DFT results

When a neutral Ga interstitial in Ga3AlPAs3 (space group Pc) (32-atom cell, from the pure elements) is calculated with PBEsol, the formation energy is 2.30 eV.
We ran r²SCAN on a neutral H interstitial in FePd9Ag2 (space group P4/mmm) (24-atom cell, from the pure elements) (remark: doubtful: it includes the strain energy of another functional's geometry) and found that its formation energy is -0.09 eV.
When a v_In^{×} center (site 1 of 4) in ordered InP0.75Sb0.25 (space group P1, No. 1) (32-atom cell, μ_i = μ_i(pure element)) is calculated with mBEEF (remark: doubtful: it includes the strain energy of another functional's geometry), the formation energy is 2.51 eV.
When a neutral P vacancy (site 4 of 4) in In2GaP2As (space group Pm) (24-atom cell, from the pure elements) is calculated with HSE06 (remark: doubtful: it includes the strain energy of another functional's geometry), the formation energy is 2.95 eV.
When a Ca_Sr^{×} center in CaSrSi (space group P31m, No. 157) (27-atom cell, μ_i = μ_i(pure element)) is calculated with PBEsol, the formation energy is 0.02 eV.
When a v_Tl^{×} center (6-fold site) in Tl5Te2Br (space group I4/mcm, No. 140) (32-atom cell, μ_i = μ_i(pure element)) is calculated with SCAN+rVV10 (remark: doubtful: it includes the strain energy of another functional's geometry), the formation energy is 1.17 eV.
We ran r²SCAN on an In_i^{×} center in AlIn5N5As (space group P3m1, No. 156) (36-atom cell, μ_i = μ_i(pure element)) and found that its formation energy is 1.22 eV.
We ran MACE-MPA-0 (machine-learned potential) on a neutral Zr vacancy (site 2 of 3) in Zr8CO3 (space group C2/m) (36-atom cell, from the pure elements) and found that its formation energy is 2.10 eV.
We ran MACE-MPA-0 (machine-learned potential) on a neutral vanadium-on-chromium antisite defect in CrV2Ti2C5 (space group R3m, No. 160) (40-atom cell, μ_i = μ_i(pure element)) and found that its formation energy is -0.74 eV.
When a neutral Sn vacancy (next to 1 Ge and 3 Si) in Sn2Ge5Si9 (space group P1) (32-atom cell, from the pure elements) is calculated with PBEsol, the formation energy is 1.52 eV.
We ran HSE06 on a Zr_Ag^{×} center in AgIrZrSc (space group F-43m, No. 216) (32-atom cell, μ_i = μ_i(pure element)) (remark: doubtful: it includes the strain energy of another functional's geometry) and found that its formation energy is 0.78 eV.
We ran LDA on a neutral I-on-Cu antisite in CuI3 (space group P-1) (32-atom cell, Cu-rich) (remark: doubtful: it includes the strain energy of another functional's geometry) and found that its formation energy is 0.22 eV.
We ran PET-OMat-S (machine-learned potential) on a Ga_P^{×} center (site 3 of 6) in ordered In0.5Ga0.5P0.75As0.25 (space group Pm, No. 6) (32-atom cell, μ_i = μ_i(pure element)) and found that its formation energy is 1.97 eV.
We ran MACE-MPA-0 (machine-learned potential) on a v_Se^{×} center (next to 3 Sn) in a sheet of Sn2TaSe6 (27-atom cell, μ_i = μ_i(pure element)) and found that its formation energy is 0.56 eV.
When a C_S^{×} center (next to 6 Ti) in ordered Zr0.5Ti1.5CS (space group P3m1, No. 156) (32-atom cell, μ_i = μ_i(pure element)) is calculated with SCAN+rVV10 (remark: doubtful: it includes the strain energy of another functional's geometry), the formation energy is 3.61 eV.
We ran SOGGA on a v_Mn^{×} center (6-fold site) in cubic CdMn7O12 (40-atom cell, μ_i = μ_i(pure element)) (remark: doubtful: it includes the strain energy of another functional's geometry) and found that its formation energy is 2.86 eV.
We ran r²SCAN on a neutral Mn interstitial in MgMnTeO6 (space group P312) (27-atom cell, from the pure elements) (remark: not the ground state) and found that its formation energy is -0.12 eV.
When a v_Ti^{×} center (site 1 of 3) in InCu4Ti3 (space group P4/mmm, No. 123) (32-atom cell, μ_i = μ_i(pure element)) is calculated with PBEsol, the formation energy is 2.09 eV.
When a v_Mn^{×} center in Rh2MnMg (space group P4/mmm, No. 123) (32-atom cell, μ_i = μ_i(pure element)) is calculated with PBEsol, the formation energy is 2.42 eV.
When a neutral H interstitial in Mg2OS (space group Pmmn) (32-atom cell, from the pure elements) is calculated with LDA (remark: doubtful: it includes the strain energy of another functional's geometry), the formation energy is 3.00 eV.
When a Bi_i^{×} center in BiSrLi (space group Pnma, No. 62) (24-atom cell, μ_i = μ_i(pure element)) is calculated with r²SCAN, the formation energy is 2.66 eV.
We ran r²SCAN on a Te_i^{×} center in MnRaTeO6 (space group P312, No. 149) (27-atom cell, μ_i = μ_i(pure element)) and found that its formation energy is 4.82 eV.
We ran MACE-MPA-0 (machine-learned potential) on a v_Al^{×} center (site 1 of 4) in Al2InP3 (space group P3m1, No. 156) (48-atom cell, μ_i = μ_i(pure element)) and found that its formation energy is 3.81 eV.
When a neutral Ge vacancy in Mg2AgGeTe4 (space group I-42m) (32-atom cell, from the pure elements) is calculated with OFR2 (remark: doubtful: it includes the strain energy of another functional's geometry), the formation energy is 0.47 eV.
When a Va_V^{×} center in VB3 (space group C2/m, No. 12) (24-atom host supercell, V-rich regime) is calculated with HSE06 (remark: doubtful: it includes the strain energy of another functional's geometry), the formation energy is 5.41 eV.
When a C_i^{×} center in Ta3Ge2 (space group P4/mbm, No. 127) (30-atom host supercell, Ge-rich regime) is calculated with MACE-MPA-0 (machine-learned potential), the formation energy is 0.36 eV.
When a v_Si^{×} center in NiCo3SiGe (space group Pmn2_1, No. 31) (24-atom cell, μ_i = μ_i(pure element)) is calculated with r2SCAN+rVV10, the formation energy is 2.68 eV.
We ran r2SCAN+SOC on a N_i^{×} center in CaLa2CSn (space group P4/mmm, No. 123) (30-atom cell, μ_i = μ_i(pure element)) and found that its formation energy is -0.51 eV.
When a v_Ru^{×} center in RuMgAs (space group P-62m, No. 189) (54-atom cell, μ_i = μ_i(pure element)) is calculated with LDA (remark: doubtful: it includes the strain energy of another functional's geometry), the formation energy is 0.78 eV.
When a v_Ga^{×} center in GaZn3Ba (space group I4mm, No. 107) (25-atom cell, μ_i = μ_i(pure element)) is calculated with PBEsol, the formation energy is 1.14 eV.
We ran PET-OMat-S (machine-learned potential) on a neutral He interstitial in EuCd11 (space group I41/amd) (24-atom cell, Cd-rich) and found that its formation energy is 0.71 eV.
We ran optPBE-vdW on a Fe_Pt^{×} center in Ni2PtFe3Mn2 (space group Pm, No. 6) (32-atom cell, μ_i = μ_i(pure element)) (remark: doubtful: it includes the strain energy of another functional's geometry) and found that its formation energy is 1.00 eV.